Calculated properties

Ti$_{2}$PtAl$_{3}$ (Cmmm) by LDA (VWN) → average DOS within approximately ±0.2 eV of the Fermi level 0.696 states/eV per atom